## TiAu2K2Te4 [C222, No. 21]
r²SCAN+rVV10 results
density: 6.13 g/cm³
energy above competing phases: -2 meV/atom
cohesive energy: 3.48 eV/atom